DFT results

DFT-LDA gives rhombohedral Na5Al2 intermetallic (space group R-3m, no. 166) a ΔEf of 0.13 eV/atom.
HSE06 hybrid DFT predicts that tetragonal sodium cadmium lead oxide (Na2CdPbO4) (space group I-42m, no. 121) has a calculated minimum direct band gap of 2.249 eV.
r2SCAN meta-GGA predicts that LaYO3 (space group C2/m) has an atomic volume of 15.1 Å³ per atom.
PBEsol+DMFT predicts that Ta2CoAl3 (space group R-3m) has a largest long-lived d-shell local moment in the paramagnetic state of 0.258 μ_B, a maximum instantaneous local moment of a d shell of 1.404 μ_B and a quasiparticle mass renormalization of 1.195.